Calculated properties

Q: What does SOGGA give for a zinc-on-platinum substitution (next to 4 Cu and 8 Pt) in Cu1 Pt6 Sb1 (space group P4/mmm, no. 123) (1-in-24 replacement) (remark: doubtful: it includes the strain energy of another functional's geometry)?
A: The substitution energy is -0.8 eV.

Q: What does mBEEF give for a barium-on-potassium substitution (next to 4 F and 2 H) in F1 H1 K2 (space group P4/mmm, no. 123) (1-in-16 replacement) (remark: doubtful: it includes the strain energy of another functional's geometry)?
A: The substitution energy is 1.1 eV.

Q: What does optB88-vdW give for a copper-on-palladium substitution (12-fold site) in As1 Hg1 Pd5 (space group P4/mmm, no. 123) (1-in-20 replacement) (remark: doubtful: it includes the strain energy of another functional's geometry)?
A: The substitution energy is 0.2 eV.

Task: estimate the hybrid DFT (HSE06) result for a tin-on-indium substitution (site 1 of 4) in Al3 As1 In4 P6 (space group R3m, no. 160) (1-in-12 replacement) (remark: doubtful: it includes the strain energy of another functional's geometry).
Answer: substitution energy 1.6 eV

Task: estimate the hybrid DFT (HSE06) result for a cadmium-on-gallium substitution (site 1 of 5) in Ga5 In4 Zn1 (space group P1, no. 1) (1-in-15 replacement).
Answer: substitution energy 0.2 eV

Q: What does DFT (r2SCAN) give for Zn substituting for Cu in CaCu2Si (space group P63/mmc) (1 in 16)?
A: The substitution energy is 0.2 eV.

Task: estimate the DFT (r2SCAN) result for a niobium-on-zinc substitution in O1 Zn1 (1-in-18 replacement).
Answer: substitution energy 1.0 eV

Q: What does DFT (LDA) give for Pb substituting for In in AgZn2InTe4 (space group I-42m) (1 in 4) (remark: doubtful: it includes the strain energy of another functional's geometry)?
A: The substitution energy is 1.0 eV.

Q: What does rVV10 give for sulfur at a substitutional site (site 1 of 2) in graphite (C) (space group P6$_{3}$/mmc, no. 194) (1-in-48 replacement) (remark: doubtful: the cell's symmetry or starting geometry may have kept it from a lower structure)?
A: The substitution energy is 5.4 eV.

Q: What does DFT (LDA) give for a zinc-on-aluminum substitution (10-fold site) in Al2 Ni1 (space group I4/mmm, no. 139) (1-in-20 replacement) (remark: doubtful: it includes the strain energy of another functional's geometry)?
A: The substitution energy is 0.9 eV.

Q: What does PET-OMat-S (machine-learned potential) give for a sodium-on-tantalum substitution in Heusler TaCo$_{2}$Al (1-in-8 replacement)?
A: The substitution energy is 2.1 eV.

Task: estimate the DFT-PBEsol result for a thallium-on-indium substitution in inverse perovskite Sm$_{3}$InN (1-in-8 replacement).
Answer: substitution energy 0.1 eV

Q: What does SevenNet-0 (machine-learned potential) give for a sulfur-on-tellurium substitution (next to 3 Sb) in Bi1 Sb2 Te3 (space group P$\bar{3}$m1, no. 164) (1-in-24 replacement) (remark: doubtful: it includes the strain energy of another functional's geometry)?
A: The substitution energy is 0.1 eV.

Q: What does DFT-PBEsol give for a tin-on-arsenic substitution (site 2 of 2) in As3 In5 P2 (space group F222, no. 22) (1-in-9 replacement)?
A: The substitution energy is 1.4 eV.

Q: What does optB88-vdW give for a zinc-on-indium substitution in In1 Pd7 (space group Fm$\bar{3}$m, no. 225) (1-in-4 replacement) (remark: doubtful: it includes the strain energy of another functional's geometry)?
A: The substitution energy is 0.4 eV.

Task: estimate the DFT-PBEsol result for a copper-on-platinum substitution (site 3 of 3) in Ge3 Pt4 Ta1 Y2 (space group C222, no. 21) (1-in-12 replacement).
Answer: substitution energy 1.6 eV

Q: What does hybrid DFT (HSE06) give for an iridium-on-ruthenium substitution in Ca1 O6 Ru1 Sr2 (space group P2$_{1}$/c, no. 14) (1-in-4 replacement) (remark: doubtful: it includes the strain energy of another functional's geometry)?
A: The substitution energy is 0.3 eV.

Task: estimate the OFR2 result for In substituting for Sn in SnGeSi4 (space group P-3m1) (1 in 6) (remark: doubtful: it includes the strain energy of another functional's geometry).
Answer: substitution energy 0.1 eV

Q: What does WC give for a tin-on-gallium substitution (4-fold site) in Al4 Ga2 N3 P3 (space group P3m1, no. 156) (1-in-8 replacement) (remark: doubtful: it includes the strain energy of another functional's geometry)?
A: The substitution energy is 1.7 eV.

Task: estimate the DFT (r2SCAN) result for a vanadium-on-aluminum substitution in τ-MnAl (1-in-16 replacement) (remark: doubtful).
Answer: substitution energy 0.2 eV

Task: estimate the SOGGA11 result for an antimony-on-arsenic substitution in As2 Bi1 Sr5 (space group Fmmm, no. 69) (1-in-8 replacement) (remark: doubtful: it includes the strain energy of another functional's geometry).
Answer: substitution energy 0.4 eV

Task: estimate the DFT (r2SCAN) result for Ge substituting for Sn in Ag2FeSnS4 (space group Fmm2) (1 in 4) (remark: doubtful: it includes the strain energy of another functional's geometry).
Answer: substitution energy 0.2 eV

Q: What does DFT (LDA) give for a tin-on-arsenic substitution (site 6 of 6) in As6 Ga8 P1 Sb1 (space group Pm, no. 6) (1-in-12 replacement) (remark: doubtful: it includes the strain energy of another functional's geometry)?
A: The substitution energy is 1.4 eV.

Task: estimate the AM05 result for a phosphorus-on-sulfur substitution (next to 1 Ag, 3 Ba and 2 Bi) in Ag5 Ba2 Bi1 S6 (space group C2/m, no. 12) (1-in-18 replacement) (remark: doubtful: it includes the strain energy of another functional's geometry).
Answer: substitution energy 1.9 eV

Q: What does hybrid DFT (HSE06) give for a palladium-on-copper substitution (next to 1 Ag, 1 Co and 10 Cu) in Ag1 Co1 Cu5 (space group P1, no. 1) (1-in-20 replacement) (remark: doubtful: it includes the strain energy of another functional's geometry)?
A: The substitution energy is -0.7 eV.

Q: What does vdW-DF3-opt1 give for beryllium at a substitutional site in Ge (space group P$\bar{3}$m1, no. 164) (1-in-36 replacement) (remark: doubtful)?
A: The substitution energy is 0.7 eV.

Task: estimate the DFT-PBEsol result for a cerium-on-lanthanum substitution in Al1 La1 Mg1 Y1 (space group F$\bar{4}$3m, no. 216) (1-in-8 replacement).
Answer: substitution energy 0.4 eV

Q: What does DFT-PBEsol give for a phosphorus-on-oxygen substitution in ferroelectric LiTaO$_{3}$ (1-in-24 replacement)?
A: The substitution energy is 7.6 eV.

Q: What does hybrid DFT (HSE06) give for an antimony-on-niobium substitution (next to 1 C and 5 N) in C2 N6 Nb3 Ti5 (space group Pm, no. 6) (1-in-6 replacement) (remark: doubtful: it includes the strain energy of another functional's geometry)?
A: The substitution energy is 6.9 eV.

Q: What does DFT (LDA) give for Cd substituting for Ag in LaPt4Ag (space group F-43m) (1 in 4)?
A: The substitution energy is -0.7 eV.

Q: What does hybrid DFT (HSE06) give for a nickel-on-copper substitution in Cu3 Ge1 (space group P6$_{3}$/mmc, no. 194) (1-in-18 replacement)?
A: The substitution energy is -0.2 eV.

Q: What does SOGGA give for an indium-on-thallium substitution (site 1 of 2) in I4 S1 Tl6 (space group P4/mnc, no. 128) (1-in-24 replacement) (remark: doubtful: it includes the strain energy of another functional's geometry)?
A: The substitution energy is 0.3 eV.